| compound | symmetry | system | functional | remark | result |
|---|---|---|---|---|---|
| Cs2PbHgBr6 | P4/mmm, no. 123 | at 3 GPa | PBE | - | change in volume -10.90 % |
| Li2TaAsO6 | R-3, no. 148 | - | PBE | - | hole mass (harmonic mean over directions) 2.553 m_e; shear modulus (Hill average) 112.4 GPa; Young's modulus (Hill average) 273.6 GPa; elastic constant C11 297.5 GPa; elastic constant C12 53.46 GPa |
| MgAl2ZrO6 | P4/mmm, no. 123 | - | PW91 | - | mean electron effective mass 0.69 electron masses |
| SnGe | F222, no. 22 | - | LAK | doubtful: it includes the strain energy of another functional's geometry | formation energy 0.5 eV per atom |
| CdHgTe2 | P3m1, no. 156 | +1% biaxial strain in the (0001) plane | Stillinger-Weber (force field) | - | lowest optical phonon at the zone centre (negative if imaginary) 45.23 cm⁻¹ |
| MnFe2Ni9 | Cmmm, no. 65 | -1.5% biaxial strain in the (001) plane, other dimensions held | PBEsol | - | density of states within about 0.4 eV of the Fermi level 0.837 states/eV per atom; spin polarisation near the Fermi level -30.54 %; largest spin moment on one atom 3.158 μB; mean in-plane stress, positive in tension -7.724 GPa |
| TaAl2 | P6222, no. 180 | - | LDA (VWN) | - | density of states within about 0.2 eV of the Fermi level 0.700 states/eV per atom |
| Tm5Ni2In4 | Pbam | - | PBE | - | formation energy -0.5 eV per atom |
| Al5GaP6 | P31m, no. 157 | -1.6% biaxial strain in the (0001) plane | GFN1-xTB (tight binding) | - | energy relative to the unstrained cell 5.637 meV/atom; mean in-plane stress, positive in tension -2.700 GPa |
| SnGeBi4Se8 | - | sheet | rVV10 | doubtful: the k-mesh, or the interpolation on it, may be too coarse | work function 5.6 eV |
| AlBNP | P-6m2, no. 187 | - | LDA | - | volume 15 Å³ per atom |
| Fe2Ni | P-3m1, no. 164 | - | r2SCAN | - | density of states within about 0.2 eV of the Fermi level 0.916 states/eV per atom; mean Fermi velocity 3.224 10⁵ m/s; spin polarisation near the Fermi level -71.02 %; largest spin moment on one atom 2.859 μB |